First-principles data

Formula & Case & Functional & Remark & Result \\
\hline
Ru cluster with 2 atoms on H-covered Si(111), at one H per top Si atom & lowest-energy structure found, surface reactions included & r2SCAN+rVV10 & this method missed its lab check; an atom lies within the surface; the lowest form lies wholly beneath the top layer; it reacts with the surface, and a lower structure may well be missing & binding energy per atom relative to isolated adatoms (positive = bound) 0.32 eV; energy per metal atom referenced to the bulk phase of the metal 1.49 eV; per-atom atomisation energy of the adsorbed cluster into gas-phase atoms, leaving the clean slab 5.18 eV \\
MgZnO$_{2}$(Pmc21):Si_Mg 6.25%, 1.3×10²¹ cm⁻³ & chemically ordered alloy, periodic neutral impurities, r2SCAN lattice of the undoped host, spin-orbit coupling neglected & TASK on r2SCAN geometries & not checked against measurements & E$_{F}$ − E$_{C}$ (undoped host with the same number of electrons in jellium) 1.512 eV \\
hydroxylated monoclinic ZrO2(-111), with 4.5 bridging OH per nm² & surface Zr atom (bonded to 6 O, and to Br of the adsorbate; 1.5 Å below the adsorbate-free surface's top heavy atom; one of 2 alike) beside the adsorbed product of the step O-H* + ZrBr4 → O-ZrBr3* + HBr, coverage 0.75 per nm² & PBEsol ΔSCF on r2SCAN+rVV10 geometries & its lab check passed, but had no case like this; the product may have lower forms; less sure for a transition metal in a compound & ΔBE(Zr 3d5/2) vs. the substrate peak -0.19 eV \\
bare Al(111) & ordered monolayer of the phosphonic acid C11H23O3P (R-PO(OH)2 → RPO3H* + ½ H2, R = undec-10-enyl) & r2SCAN+rVV10 on rev-vdW-DF2 geometries & not checked against measurements; a thicker slab binds a little more weakly; a small difference, which magnifies errors & grafting energy per additional molecule between grafting densities of 3.63 and 4.15 nm⁻² (negative = favourable) -3.0 eV; grafting energy per additional molecule between grafting densities of 4.15 and 4.84 nm⁻² (negative = favourable) -3.4 eV \\